Computed values

[V(C2H6O7P2)(H2O)4]⁺ dissolved in water, octahedral, triplet, ligand bound by 2 phosphoryl O, protonated at alcohol O and phosphoryl O ×2; ligand, in any protonation state: 1-hydroxyethane-1,1-diphosphonate by B3LYP-D4/C-PCM with no outer waters -> largest harmonic wavenumber 3809 cm^-1
chlorine-terminated monoclinic HfO2(-111) with 2.3 terminal and 6.9 bridging Cl atoms per square nanometre, surface Hf atom (bonded to 4 O and 3 Cl, and to O of the adsorbate; 1.9 Å below the adsorbate-free surface's top heavy atom) beside intact adsorbed HCOOH, adsorption density 0.76 nm⁻² by r2SCAN on r2SCAN+rVV10 geometries -> ground-state Bader charge of Hf 2.61 e, Bader charge on core-ionised Hf, counting the hole's positive charge 2.70 e
Pca2₁ Hf0.5Zr0.5O2 with 3.12% Ba on cation sites, compensated by vacancies on 1.56% of O sites, +2% biaxially strained (001) film, disorder represented by a single Zr16Hf15BaO63 SQS, concerted polarization flip, polar and spacer layers exchanging roles by r²SCAN (remark: the same calculation in r2SCAN+rVV10 missed its lab check; real films switch at far lower fields) -> E_c,int from the path's maximum slope, forward direction 17.5 MV/cm, intrinsic coercive field for backward switching, from the steepest slope of the energy path 15.3 MV/cm
SrF2(111), reaction Sr* + 2 F* + NH3(g) → Sr vacancy + SrF(NH2)(g) + HF(g) at a top Sr atom (originally bonded to 7 F), 1.29 nm² cell by ωB97M-V//r2SCAN+rVV10 (remark: r2SCAN+rVV10 missed its lab check on which materials etch) -> ΔE_rxn per atom removed (overall reaction) 8.52 eV
reaction Ru(acac)2(CO)2* → Ru(acac)2(CO)* + CO* on Ru/Si-terminated CsCl-type RuSi(110), acac: acetylacetonate by optB88-vdW//rev-vdW-DF2 (remark: the same calculation in rev-vdW-DF2 missed its lab check) -> reaction barrier measured from the adsorbed reactant 0.35 eV
dissociation of adsorbed CH3CH2I into adsorbed CH2CH2I and H on Mo(110) with 1.7 preadsorbed ethylbenzene molecules per nm², 1.75 nm² cell, PhEt: ethylbenzene by rev-vdW-DF2 (remark: this method missed its lab check on clean surfaces' barriers; the layer rearranges into a higher form than its reference, and a lower one may exist; the search may have missed a lower arrangement of the layer; the saddle is mainly another motion than the bond's breaking; a reactant or product has no intact minimum; further bonds break past the saddle) -> reaction barrier measured from the adsorbed reactant 0.26 eV
HF attack on the germanium model cluster Ge(GeH3)(OH)2-GeH3 with Ge–Ge bond rupture in aqueous solution, no additional explicit waters, 1 M etchant, direct pathway without adduct formation by r2SCAN-D4/SMD//B3LYP-D4 (remark: this method missed its lab check; the change with temperature is unreliable; ωB97M-V's barriers for Ge and SiGe are far above those from measured etch rates) -> log10 k (Eyring, per bond, k in s⁻¹, 80 °C, 1 M etchant) -11.0
gas-phase dissociative electron attachment e⁻ + CrCpF → CrF + Cp⁻ by ωB97M-V//ωB97X-D3(BJ) (remark: not checked against measurements) -> thermochemical threshold at 0 K 1.43 eV